Calculated properties

At the r2SCAN level, a Zn atom (bonded to 4 O; 3.51 Å from the defect) at interstitial H (charge -1; as a hydroxyl; nearest metals Ga at 2.3 Å, Zn at 2.5 Å, Zn at 2.5 Å, Zn at 2.5 Å and Ga at 2.6 Å) in amorphous In-Ga-Zn oxide (In:Ga:Zn = 4:2:3) (remark: such values missed their lab check; a learned potential made the glass; it may ionize in a larger cell; metals trap two of the electrons, and in HSE06 such forms are almost never as stable as charge +1) shows a ⁶⁷Zn C_Q of -27.5 MHz and an asymmetry parameter η of the electric field gradient tensor of 0.77.
At the PBEsol (partly with r2SCAN force constants) + T-matrix and Boltzmann transport level, substitutional cadmium in diamond-cubic Ge (q = -2, n_def = 1 × 10²⁰ cm⁻³, no scattering by free carriers) (remark: the same calculation in r2SCAN missed its lab check on dopants that give free carriers; the host's gap nearly or wholly closes in this functional; sensitive to a small gap between the defect's levels) shows a drop in κ_lat at T = 300 K of 39 % and an extra thermal resistivity at T = 300 K of 13 m K/kW.
At the r2SCAN ΔSCF on r2SCAN+rVV10 geometries level, a C atom (bonded to 3 H and N; C-N 1.46 Å) of intact adsorbed Hf(NMe2)4 on bare monoclinic HfO2(-111) (coverage 0.76 per nm²) (remark: not checked against measurements) shows a C 1s ΔBE (ref.: C bound to 3 H and 1 N in gaseous Hf[N(CH3)2]4) of -0.14 eV, a C 1s core-level shift in the initial-state approximation, referenced to C bonded to 3 H and N in gas-phase Hf[N(CH3)2]4 of 1.26 eV and a final-state (FS) term of the C 1s CLS vs. C coordinated by 3 H and N in a free TDMAH molecule of -1.40 eV.
According to HSE06, a carbon–gallium defect pair (C_O–Ga_Si) in alpha-quartz SiO₂ (P3₂21) (charge -1, spin 1, about C1 symmetry, nucleus: C with 1 Si at 1.77 Å and 1 Ga at 1.89 Å, part of the defect and with the most spin) has a ¹³C isotropic hyperfine parameter a_iso of 103 MHz, an anisotropic ¹³C HFC A_aniso (A∥ = A_iso + 2A_aniso) of -36.3 MHz, a net unpaired spin inside the atomic Voronoi polyhedron of 1.702 electrons, a s contribution to the site's PAW-sphere spin magnetisation of 0.057 electrons and a p contribution to the site's PAW-sphere spin magnetisation of 0.792 electrons.
At the ωB97M-V//ωB97X-D3(BJ) level, the gas-phase dissociation MoO(NMe2)⁻ → Mo(NMe2)⁻ + O (remark: not checked against measurements) shows an energy of dissociation at 0 K of 6.74 eV.
At the rev-vdW-DF2 level, an adlayer of atomic Ti on Si/Ti-terminated C54-TiSi2(131) (axes a < b < c) (cell cross-section 1.11 nm^2) (remark: not checked against measurements; the surface itself rearranges; lies above a mixture of thinner and denser layers in rev-vdW-DF2) shows an average formation energy per adsorbate at a coverage of 3.6 nm⁻², relative to bulk Ti of 0.38 eV.
At the optB88-vdW//rev-vdW-DF2 level, the reaction Ir(C2H4)(Cp)* → Ir(Cp)* + C2H4* on Ir(111) (remark: the same calculation in rev-vdW-DF2 missed its lab check; the barrier may be far too high, as the path may not begin at the reactant's lowest pose) shows a transition-state energy relative to the adsorbed reactant of 0.99 eV.
At the optB88-vdW//r2SCAN+rVV10 level, the reaction C6H6N* + H2O → aniline + OH* at a full inhibitor layer of aniline (bound by aniline + OH* → C6H6N* + H2O; 2.7 per nm²) on a-TiO₂ slab with 4.1 surface OH per nm² (simulation cell cross-section 1.46 nm²) (remark: r2SCAN+rVV10 missed its lab check on layers' densities and losses; one patch of a glass that a learned potential made) shows a reaction energy to the adsorbed products, relative to the separated reactants of -1.05 eV, a ΔEr for non-interacting reactants going to non-interacting products of -0.06 eV and a reaction energy for desorption of the gaseous product of 0.99 eV.
At the rev-vdW-DF2 level, CH₃CC adsorbed on the Si-terminated (112) surface of tetragonal MoSi₂ (remark: the surface itself rearranges) shows a total net Bader charge summed over the adsorbate atoms of -2.22 e, a Δφ on adsorption at 1.24 nm² per adsorbate of -0.15 eV and a top harmonic vibrational frequency of the adsorbed species of 2979 cm⁻¹.
At the PBEsol + defect scattering theory level, substitutional scandium in cubic W (Im3̄m) (remark: spin-orbit coupling would change it) shows a dilute-limit defect resistivity per at.% of 2.87 μΩ cm per at.%.
According to r2SCAN+rVV10, polar orthorhombic (Pca21) ZrO2 with Nd on 6.25% of the cation sites and compensating vacancies on 1.56% of the O sites ((111) film at 0% biaxial strain, one quasi-random Zr30Nd2O63 cell) has a mass density of 6.070 g/cc and an effective polar-mode frequency of 293 cm⁻¹.
At the HSE06 (relaxed in HSE06) level, an O vacancy in amorphous Ga-Zn oxide (Ga:Zn = 5:1) (174-atom sample no. 8, Fermi level at the conduction band minimum, against ½O2) (remark: a learned potential made the glass; not checked against measurements) shows a sum of the lowest formation energy and the long-range migration barrier, charge +2 of 5.20 eV.
According to BEEF-vdW on rescaled rev-vdW-DF2 geometries, subsurface interstitial O under the Si-terminated MnP-type RhSi(011) surface (axes b < a < c, 1.3 O atoms/nm², most stable site up to 2.15 Å deep) (remark: the same calculation in rev-vdW-DF2 missed its lab check on pure metals) has an absorption energy E_abs (O from gaseous H₂O minus H₂, negative values exothermic) of 2.07 eV and an energy relative to adsorbed O of 1.92 eV.
At the transition-state theory on optB88-vdW//r2SCAN+rVV10 level, the reaction [C6H4N3]* + Ru(EtCp)2 → EtCp* + [C6H4N3]Ru(EtCp) (Ru(EtCp)2 = bis(ethylcyclopentadienyl)ruthenium) at a full inhibitor layer of benzotriazole (bound by benzotriazole + NH2* → C6H4N3* + NH3; 3.4 per nm²), less one molecule per cell, on amorphous Si3N4 with 4.3 NH2 and 4.3 NH per nm² (1.16 nm² cell, gas at 10 Pa) (remark: not checked against measurements; from a constrained structure, not a true saddle; its edge-sharing tetrahedra may be unusually reactive; one patch of a glass that a learned potential made; the final products' energy is unknown; the slab has a lower form; with estimated vibrations) shows a log10(net TOF / s⁻¹) at 150 °C, without competing reactions of -50.2, a log10(net TOF / s⁻¹) at 250 °C, without competing reactions of -40.1 and a log10(net TOF / s⁻¹) at 350 °C, without competing reactions of -33.8.
According to HSE06, a substitutional sulfur impurity at the oxygen site in monoclinic ZrO₂ (P2₁/c) (on O bonded to 3 Zr at 2.09 Å on average, magnetization 1 μB per cell at charge +3 and 0 μB per cell at charge +2, not the lowest-energy form at charge +2) (remark: it has rearranged away from the named sites; one charge is never the lowest (negative U); the host also self-traps holes; such barriers missed their lab check, and real ones can be far lower) has a classical thermal barrier for hole capture from the 1D configuration-coordinate model, starting charge state +2 of 0.00 eV and a hole capture barrier from Marcus theory (initial charge state +2) of 0.00 eV.
According to HSE06 ΔSCF on r2SCAN geometries, a silicon–oxygen defect pair (Si_Al–Oᵢ) in alpha-Al₂O₃ (R3̄c) (charge -1, atom: Si with 6 O at 1.70 to 2.00 Å, part of the defect) (remark: such values missed their lab check; the frozen core may make Si's shifts 10 to 20% too large) has a Si 2p core-level shift with respect to Si_Al in the +1 charge state of -0.90 eV.